Computed values

O interstitial at the SiO2/Si0.75Ge0.25(001) interface (Si0.75Ge0.25 strained to Si), 1.8 Å from interface 1 inside Si0.75Ge0.25, charge-dependent bonding: 2 Si at 0, 2 Si at -2; TASK (remark: one site in one model; shallow levels aren't counted; the defect moves or rebonds away from this site); thermodynamically stable charge state for all Fermi levels in the Si0.75Ge0.25 gap 0.00 e
In on Si's site near the interface of pseudomorphic Si0.75Ge0.25 on Si(001), 3.4 angstroms inside the silicon from interface 1; r2SCAN (remark: one site in one model; shallow levels aren't counted); thermodynamically stable charge state for all Fermi levels in the Si0.75Ge0.25 gap -1 e